Computed values

compound & symmetry & system & functional & ξ_0 (clean limit, r2SCAN + any SOC correction) [nm] & electron–phonon coupling constant times mean square phonon energy (r2SCAN, including any spin–orbit correction) [meV²] \\
\hline
monoclinic niobium palladium telluride Nb2PdTe6 & C2/m, #12 & spin-orbit: if heavy & Eliashberg theory (on r2SCAN's linear response, with PBEsol's spin-orbit correction) & 103 & 78 \\